First-principles data

Ca4ClF7 in #6 was studied in HSE06+BSE, where its binding energy E_bind of the lowest momentum-direct exciton equals 1.100 eV, its lowest dipole-allowed exciton energy equals 6.423 eV and its n_BSE(589 nm) equals 1.599.

magnesium acetylide in #12 was studied in PBEsol on HSE06 bands+SOC, where its orientation-averaged electron mobility at 300 K equals 78.70 cm2/V·s.

Sc2InGaN4 in Pm was studied in PBEsol, where its lowest optical phonon frequency at Γ (imaginary shown as negative) equals 103.4 cm-1.

α-TeO2 in P41212 (+2.4% uniaxial strain along [100]) was studied in HSE12s+SOC, where its computed E_gap equals 4.16 eV. Experimentally, unstrained TeO2 (α, P41212) has an optical gap of 3.75 eV.

Within PET-OMat-S (machine-learned potential), HfCuNi3Zn in #160 is found to have a volume per atom of 13.0 Å^3/atom.

YPd2Si2 in #139 was studied in PBEsol, where its elastic constant C33 equals 235.5 GPa, its elastic constant C44 equals 72.25 GPa, its Poisson's ratio (Voigt–Reuss–Hill average) equals 0.322, its aggregate compressional wave velocity VP equals 5.582 km s⁻¹, its speed of sound (shear waves, polycrystal) equals 2.858 km s⁻¹ and its θD^el equals 373.3 K.

HgZn7Se8 in #156 was studied in TASK, where its electron band mass equals 0.19 mₑ.

Within MACE-MPA-0 (machine-learned potential), CuGeP2 in #122 is found to have a formation energy per atom of -0.07 eV/atom.

EuAg2Zn2 in #139 was studied in PBEsol, where its calculated density equals 8.373 g/cm^3, its average nearest-neighbor distance equals 2.677 Å, its a-axis lattice constant equals 4.206 Å, its c-axis length equals 11.18 Å and its ⟨d⟩ from the Eu site to its 16 NNs equals 3.358 Å.

CsYS2 in #166 was studied in OFR2, where its volume per atom equals 28.1 Å^3/atom.

CdZn2S2Se in #21 (ε_biax = +0.5% in the (001) plane) was studied in PBEsol, where its E_strained − E_unstrained equals 0.330 meV/atom and its average in-plane stress (tensile positive) equals 0.534 GPa.

Within HSE06, Zr3Ti6CN2 in #12 (ε_biax = +2.4% in the (001) plane) is found to have a lowest optical phonon frequency at Γ (imaginary shown as negative) of 116.3 cm-1.